Computed values

Calculations on Chevrel-phase SmMo₆Se₈ with r2SCAN yield an interband ε2 averaged over 800–2500 nm of 3.8. Calculations on tetragonal Sc₂Pd₉Pt [P4/mmm, no. 123] with r2SCAN yield an interband ε2 averaged over 800–2500 nm of 47. With r2SCAN, we obtain for tetragonal BaTaRuAs₂ [I4̄m2, no. 119] an interband ε2 averaged over 800–2500 nm of 16. With r2SCAN, we obtain for tetragonal Ta₂NbW₅ [I4/mmm, no. 139] an interband ε2 averaged over 800–2500 nm of 30.